DFT results

transition-state theory on ωB97M(2)//PBE0-D3(BJ) with Lindemann falloff predicts that the gas-phase reaction cyclo[CH2CH2CH2CH2CH2CH2CHCH] → cyclo[CH2CH2CH2CH2CHCHCHCH] + H2 (remark: the same calculation in ωB97M-V missed its lab check on main-group rates) has a log10 of the rate constant in s⁻¹ at 300 °C in 100 Pa of N2 of -12.8.